First-principles data

formula  symmetry  system  functional  remark  result
CoIn₂  #70  (010) facet, 9.4 Å thick film  DFT-r2SCAN  -  density of states within about 0.2 eV of the Fermi level 0.435 states/eV per atom; spin polarisation near the Fermi level -22.39 %; largest spin moment on one atom 1.445 μB
ordered Hf₀.₅Zr₀.₅Ga  #119  (001) facet, 10.1 Å thick film  r2SCAN+rVV10  -  density of states within about 0.2 eV of the Fermi level 0.419 states/eV per atom
Y₃IrPd₂Al₃  #189  (101̄0) facet, 18.1 Å thick film  DFT-PBEsol  -  density of states within about 0.2 eV of the Fermi level 0.686 states/eV per atom
WRu₆Al₅  #65  (010) facet, 19.0 Å thick film  DFT-HSE06  -  density of states within about 0.2 eV of the Fermi level 0.304 states/eV per atom
Sb₃Te₂Se₂  #12  -  r2SCAN+D3(BJ)-ATM  -  density of states within about 0.2 eV of the Fermi level 0.384 states/eV per atom
Ni₃Fe  #129  (100) facet, 4.9 Å thick film  SOGGA  -  density of states within about 0.2 eV of the Fermi level 1.763 states/eV per atom; spin polarisation near the Fermi level -78.81 %; largest spin moment on one atom 2.848 μB
Sc2PdAg  Fm-3m  (110) surface, 9.4 Å film  AM05  -  density of states within about 0.2 eV of the Fermi level 0.875 states/eV per atom
CoNi  #187  (112̄0) facet, 6.1 Å thick film  DFT-PBEsol  -  density of states within about 0.2 eV of the Fermi level 1.375 states/eV per atom; spin polarisation near the Fermi level -78.97 %; largest spin moment on one atom 1.951 μB
PtCoGe  -  (010)-oriented film, ca. 9 Å thick, in the ordered crystal's own setting, outermost Co sites occupied by Ru  HISS  -  density of states within about 0.2 eV of the Fermi level 0.274 states/eV per atom; spin polarisation near the Fermi level 16.24 %; largest spin moment on one atom 1.876 μB
NiAl₂  -  (100)-oriented film, t_film ≈ 13 Å, surface ∥ parent {111}_cubic, outermost Al → Ga  DFT (LDA)  doubtful  density of states within about 0.2 eV of the Fermi level 0.555 states/eV per atom
PtNiGe₂  #11  (010) facet, 5.4 Å thick film  DFT-HSE06  -  density of states within about 0.2 eV of the Fermi level 0.402 states/eV per atom
RhNi₃  #194  (0001) facet, 6.1 Å thick film  DFT-PBEsol  -  density of states within about 0.2 eV of the Fermi level 1.685 states/eV per atom; spin polarisation near the Fermi level -62.85 %; largest spin moment on one atom 0.922 μB
Ba₃SnN  #194  (112̄0) facet, 7.6 Å thick film  DFT-HSE06  -  density of states within about 0.2 eV of the Fermi level 0.876 states/eV per atom
ZrNb₃N₄  #187  (112̄0) facet, 4.5 Å thick film  DFT-HSE06  -  density of states within about 0.2 eV of the Fermi level 0.497 states/eV per atom
MgMnRhPt  F-43m  (110) surface, 4.3 Å film  PBEsol+SOC  -  density of states within about 0.2 eV of the Fermi level 0.829 states/eV per atom; largest spin moment on one atom 3.565 μB; largest orbital moment on one atom, in size 0.028 μB
AgAl₃  #59  (010) facet, 6.0 Å thick film  DFT-r2SCAN  doubtful  density of states within about 0.2 eV of the Fermi level 0.453 states/eV per atom
Cr₂CoB₂  #127  (101) facet, 7.8 Å thick film  r2SCAN+rVV10  -  density of states within about 0.2 eV of the Fermi level 0.525 states/eV per atom; spin polarisation near the Fermi level 47.65 %; largest spin moment on one atom 3.123 μB
tetragonal MoO₂  -  (110) facet, 13.1 Å thick film  DFT-PBEsol  -  density of states within about 0.2 eV of the Fermi level 0.545 states/eV per atom; spin polarisation near the Fermi level 1.85 %; largest spin moment on one atom 1.142 μB
SrCuGa₂Al  #119  (100) facet, 8.4 Å thick film  DFT-PBEsol  -  density of states within about 0.2 eV of the Fermi level 0.520 states/eV per atom
Au₄Cu₂Zn₃  #12  (010) facet, 7.6 Å thick film  HISS  doubtful  density of states within about 0.2 eV of the Fermi level 0.270 states/eV per atom
Mg₂Pd₃Zn  #123  (110) facet, 8.4 Å thick film  DFT-PBEsol  doubtful  density of states within about 0.2 eV of the Fermi level 0.381 states/eV per atom
V₅Mo₂  -  (100)-oriented film, approximately 9 Å thick, {332} in cubic notation  DFT (LDA)  -  density of states within about 0.2 eV of the Fermi level 1.065 states/eV per atom
FeCo4  I4/m  -  r2SCAN-L  -  density of states within about 0.2 eV of the Fermi level 0.824 states/eV per atom; spin polarisation near the Fermi level -69.63 %; largest spin moment on one atom 2.701 μB
HfTaSi₂C₄  #156  (112̄0) facet, 8.1 Å thick film  rMS-RPBEl  -  density of states within about 0.2 eV of the Fermi level 0.152 states/eV per atom
UBN  #63  -  optPBE-vdW  -  density of states within about 0.2 eV of the Fermi level 1.282 states/eV per atom
TaRuCoZn  #216  (110) facet, 16.9 Å thick film  DFT (LDA)  -  density of states within about 0.2 eV of the Fermi level 0.459 states/eV per atom
ScHfCu  #107  -  MS-B86bl  -  density of states within about 0.2 eV of the Fermi level 1.362 states/eV per atom; mean Fermi velocity 2.214 10⁵ m/s
PtPd₃Au₂  #123  -  DFT-PBEsol  -  density of states within about 0.2 eV of the Fermi level 1.263 states/eV per atom; shear modulus (Hill average) 46.98 GPa; Young's modulus (Hill average) 131.0 GPa; elastic constant C11 290.6 GPa; elastic constant C12 142.6 GPa; elastic constant C13 189.6 GPa
Y₄CuZn₂Ga  #166  (112̄0) facet, 7.4 Å thick film  DFT-PBEsol  -  density of states within about 0.2 eV of the Fermi level 0.871 states/eV per atom
Ti₂CSb  #194  (101̄0) facet, 8.3 Å thick film  DFT-PBEsol  -  density of states within about 0.2 eV of the Fermi level 1.011 states/eV per atom
Mg₂Y  #141  (001) facet, 20.6 Å thick film  DFT-r2SCAN  -  density of states within about 0.2 eV of the Fermi level 0.974 states/eV per atom
ζ-V₄C₃  -  (112̄0) facet, 4.3 Å thick film  DFT-HSE06  -  density of states within about 0.2 eV of the Fermi level 0.339 states/eV per atom